Calculations on Im-3m Na(110) on P4/mmm TiAl(110), fit 4 with r2SCAN+rVV10 yield an ideal work of separation (W_sep) of 0.998 J/m^2, a shortest nearest-neighbour distance across the interface of 2.96 Å and a work function of Na minus that of TiAl of -1.19 eV.
With r2SCAN+rVV10, we obtain for P21/m MoTe2(001) on I4/mmm NbGa3(101) an ideal work of separation (W_sep) of 1.04 J/m^2, a shortest nearest-neighbour distance across the interface of 2.69 Å and a work function of MoTe2 minus that of NbGa3 of 0.189 eV.
With r2SCAN+rVV10, we obtain for RbO (011) deposited on ScVO4 (101) an ideal work of separation (W_sep) of 0.898 J/m^2, a shortest nearest-neighbour distance across the interface of 2.01 Å and a potential step due to the interface dipole of -2.32 eV.
With r2SCAN+rVV10, we obtain for Mo5Si3 (110) deposited on GaSb (110) (remark: this method failed a lab check: work of separation) an ideal work of separation (W_sep) of 2.31 J/m^2.
Calculations on GaAs (110) deposited on AlGaN2 (100) [wurtzite (11-20)] with r2SCAN+rVV10 yield an ideal work of separation (W_sep) of 1.16 J/m^2, a shortest nearest-neighbour distance across the interface of 1.93 Å and a potential step due to the interface dipole of 0.0521 eV.
Calculations on MgSe (100) deposited on cubic CdS (100) with r2SCAN+rVV10 yield an ideal work of separation (W_sep) of 0.458 J/m^2, a shortest nearest-neighbour distance across the interface of 2.60 Å and a potential step due to the interface dipole of -0.176 eV.
Calculations on MoO3 (100) deposited on rhombohedral MoS2 (0001) with r2SCAN+rVV10 yield an ideal work of separation (W_sep) of 0.249 J/m^2, a shortest nearest-neighbour distance across the interface of 3.06 Å and a potential step due to the interface dipole of 1.41 eV.
Calculations on Si3Ge (112) [diamond structure (110)] deposited on SiGe (110) with r2SCAN+rVV10 yield an ideal work of separation (W_sep) of 3.28 J/m^2, a shortest nearest-neighbour distance across the interface of 2.35 Å and a potential step due to the interface dipole of -0.0938 eV.
Calculations on Al (100) deposited on BaNb7O9 (001) with r2SCAN+rVV10 yield an ideal work of separation (W_sep) of 1.15 J/m^2, a shortest nearest-neighbour distance across the interface of 1.95 Å and a work function of Al minus that of BaNb7O9 of 1.34 eV.
With r2SCAN+rVV10, we obtain for TaGe2 (10-10) deposited on YSi (001), fit 3 an ideal work of separation (W_sep) of 2.32 J/m^2, a shortest nearest-neighbour distance across the interface of 2.46 Å and a work function of TaGe2 minus that of YSi of 0.826 eV.
Calculations on K2Te (111) deposited on CaF2 (111) with r2SCAN+rVV10 yield an ideal work of separation (W_sep) of 0.206 J/m^2, a shortest nearest-neighbour distance across the interface of 2.58 Å and a potential step due to the interface dipole of -0.383 eV.
With r2SCAN+rVV10, we obtain for Mg (0001) deposited on Zr3Al3C5 (0001) an ideal work of separation (W_sep) of 1.73 J/m^2, a shortest nearest-neighbour distance across the interface of 2.79 Å and a work function of Mg minus that of Zr3Al3C5 of 1.08 eV.